Computed values

1. amorphous InGaZnO4, O atom (bonded to 2 In and 1 Zn; 3.20 Å from the defect) at an O vacancy holding one H (charge -1; as H on metal; the missing O was bonded to 1 In, 1 Ga and 1 Zn; nearest metals In at 1.8 Å, Zn at 1.9 Å, Ga at 2.1 Å, In at 2.7 Å and In at 3.5 Å): r2SCAN meta-GGA (remark: such values missed their lab check; a learned potential made the glass; it may ionize in a larger cell; metals trap two of the electrons, and in HSE06 such forms are almost never as stable as charge +1) quadrupole coupling C_Q of ¹⁷O 4.99 MHz, field-gradient asymmetry η 0.34